Relaxed structures from a DFT study of an ordered alloy with Al on 1 of 8 Ga sites in GaN (P63mc); wurtzite structure, neutral Ga7AlN8 cell of symmetry P3m1, in shear on (10-10) along [-12-10]

They can include metastable forms, forms that only their symmetry keeps from distorting, and reference structures, such as a clean host or a free molecule. Many lattices were held, and may come from another functional.

The crystal with its guest (Ga7AlN8), relaxed in r2SCAN with the lattice free:
{"group": "P3m1", "cell": {"a": 6.401, "c": 5.229}, "sites": [["Al", "1b", "1/3", "2/3", 0.1349], ["Ga", "1a", 0, 0, 0.4951], ["Ga", "3d", 0.3333, 0.1667, 0.9965], ["Ga", "3d", 0.5049, 0.0097, 0.5021], ["N", "1a", 0, 0, 0.1203], ["N", "1b", "1/3", "2/3", 0.5264], ["N", "3d", 0.3314, 0.1657, 0.6217], ["N", "3d", 0.5018, 0.0035, 0.1155]]}

The crystal with its guest (Ga7AlN8), relaxed in r2SCAN with the lattice free:
{"group": "P3m1", "cell": {"a": 6.352, "c": 5.168}, "sites": [["Al", "1b", "1/3", "2/3", 0.9993], ["Ga", "1a", 0, 0, 0.5003], ["Ga", "3d", 0.002, 0.501, 0.5003], ["Ga", "3d", 0.334, 0.167, 0.9999], ["N", "1a", 0, 0, 0.8774], ["N", "1b", "1/3", "2/3", 0.3659], ["N", "3d", 0.0078, 0.5039, 0.8795], ["N", "3d", 0.3339, 0.1669, 0.378]]}
